Calculated properties

According to r²SCAN+rVV10, a shorted FeCAP made of (001)-oriented Pca21 Hf0.5Zr0.5O2 and (111)-oriented, titanium-terminated TiN electrodes (8 cation planes thick, ordered alloy, rock-salt TiN strained to fit the film, single domain, polarization counted from cubic fluorite, with Ge in place of all the outermost cations at its top interface, polarized away from the top interface, planes counted from the interface that the polarization points away from) (remark: not checked against measurements; an interface reacted; the film became distorted at an interface) has an out-of-plane polar cation–anion displacement δz in cation plane 2 of 0.12 Å, an out-of-plane polar cation–anion displacement δz in cation plane 3 of 0.17 Å, an out-of-plane polar cation–anion displacement δz in cation plane 4 of 0.19 Å, an out-of-plane polar cation–anion displacement δz in cation plane 5 of 0.19 Å, an out-of-plane polar cation–anion displacement δz in cation plane 6 of 0.19 Å and an out-of-plane polar cation–anion displacement δz in cation plane 7 of 0.12 Å.